Si(111), with one H on each top Si atom, etch step (*Si)GeCl3 + H2O(g) → *SiH + GeCl3(OH)(g) (H2O breaking the last Ge-Si back bond), 1.15 nm² cell; transition-state theory on RPBE//r²SCAN+rVV10 (remark: r2SCAN+rVV10 missed its lab check on barriers); log10 of the rate of crossing the barrier in s⁻¹ (from the gas at 1 Torr, per free site, 25 °C): -34.5; log10 of the rate of crossing the barrier in s⁻¹ (from the gas at 1 Torr, per free site, 250 °C): -18.5; log10 of the rate of crossing the barrier in s⁻¹ (from the gas at 1 Torr, per free site, 600 °C): -9.8